the rubidium plutonium zirconium oxide Rb₂Pu₃ZrO₁₂ (space group R3̄) was studied in r²SCAN+U, where its mean atomic volume equals 18.3 A^3/atom.